r2SCAN predicts that a missing N atom in sinoite (disilicon dinitride oxide) (charge -1, atom: N with 3 Si at 1.70 to 1.93 Å, 2.8 Å from the defect) (remark: the vacancy's electrons may be shared out unevenly) has a QTAIM atomic charge of N in the ground state of -2.26 e and a change in N Bader charge relative to the perfect crystal of 0.05 e.